DFT results

| Formula | Symmetry | System | Functional | Result |
|---|---|---|---|---|
| HfTi3C3N | R3m | Bi_Hf, on 1 of 4 sublattice sites | r2SCAN | N(E) within ~0.4 eV of EF 0.162 states/eV per atom |
| NiCu5Al2 | P4/mmm | neutral Ni-on-Cu antisite (next to 4 Al and 8 Cu), 32-atom cell | HSE06 | N(E) within ~0.4 eV of EF 0.286 states/eV per atom |
| MgTi2Sn | P4/mmm | In_Mg, on 1 of 8 sublattice sites | vdW-DF2 | N(E) within ~0.4 eV of EF 1.014 states/eV per atom |
| Fe6AlGe | P4/mmm | Zn substituting for Ge, 1 in 4 | r2SCAN | N(E) within ~0.4 eV of EF 0.451 states/eV per atom; spin polarization near the Fermi level -26.05 %; net spin magnetization integrated over the cell 58.4 Bohr magnetons; highest spin moment of any atom 2.616 Bohr magnetons |
| Th3P4-type Gd3S4 | - | - | SCAN+rVV10 | N(E) within ~0.4 eV of EF 1.139 states/eV per atom; spin polarization near the Fermi level -42.77 %; highest spin moment of any atom 6.937 Bohr magnetons |
| Mg5Ta3N8 | R-3m | V_Ta (q = 0), cell size N_atoms = 32 | HSE06 | N(E) within ~0.4 eV of EF 0.181 states/eV per atom |
| Si7C3Ge4 | P1 | - | PBEsol | N(E) within ~0.4 eV of EF 0.108 states/eV per atom |
| IrO2 | P42/mnm | Se_Ir, doped with 25% selenium | HISS | N(E) within ~0.4 eV of EF 0.227 states/eV per atom |
| Sr3TaTi2O9 | P-3m1 | V_Sr (q = 0) (site 2 of 2), cell size N_atoms = 30 | r2SCAN | N(E) within ~0.4 eV of EF 0.000 states/eV per atom |
| ordered Zr0.5Ti0.5Pd7 | P4/mmm | Ti_Pd (q = 0) (site 3 of 5), cell size N_atoms = 32 | HSE06 | N(E) within ~0.4 eV of EF 0.472 states/eV per atom |
| MnZnGa2 | P4/mmm | Mg substituting for Mn, 1 in 8 | r2SCAN | N(E) within ~0.4 eV of EF 0.241 states/eV per atom; spin polarization near the Fermi level 3.49 %; net spin magnetization integrated over the cell 4.123 Bohr magnetons; highest spin moment of any atom 3.450 Bohr magnetons |
| Hf6AlAs2 | P-62m | - | LAK | N(E) within ~0.4 eV of EF 0.312 states/eV per atom |
| Al5N4P | I-4m2 | - | r2SCAN+rVV10 | N(E) within ~0.4 eV of EF 0.047 states/eV per atom |
| HfZrCS | P-3m1 | V_Hf (q = 0), cell size N_atoms = 32 | PBEsol | N(E) within ~0.4 eV of EF 0.256 states/eV per atom |
| Ti3Se | Pm-3n | - | MS2 | N(E) within ~0.4 eV of EF 1.262 states/eV per atom |
| Sr2NbO4 | I4/mmm | Zr substituting for Nb, 1 in 5 | WC | N(E) within ~0.4 eV of EF 0.300 states/eV per atom |
| HfZrAg | P4/nmm | Zn substituting for Ag, 1 in 8 | PBEsol | N(E) within ~0.4 eV of EF 0.880 states/eV per atom |
| Ti3WSi8 | C222 | V_Si (q = 0) (next to 5 Si, 4 Ti and 1 W), cell size N_atoms = 24 | HSE06 | N(E) within ~0.4 eV of EF 0.279 states/eV per atom |
| Au3Cu13 | Amm2 | - | HSE06 | N(E) within ~0.4 eV of EF 0.231 states/eV per atom |
| Sr3Nb4O12 | Im-3 | neutral Sr vacancy, 38-atom cell | r2SCAN | N(E) within ~0.4 eV of EF 0.153 states/eV per atom |
| Y2Pd3AgAl4 | C222 | - | HSE06 | N(E) within ~0.4 eV of EF 0.488 states/eV per atom |
| 2H-TaS2 | P63/mmc | Sn_S, doped with 25% tin | LDA | N(E) within ~0.4 eV of EF 0.493 states/eV per atom |
| Sn2Si4C3Ge3 | P1 | Sn_Ge (q = 0) (next to 3 Si and 1 Sn), cell size N_atoms = 24 | r2SCAN+SOC | N(E) within ~0.4 eV of EF 0.184 states/eV per atom |
| Yb4Bi3 | I-43d | C_i (q = 0), cell size N_atoms = 28 | HISS | N(E) within ~0.4 eV of EF 0.482 states/eV per atom |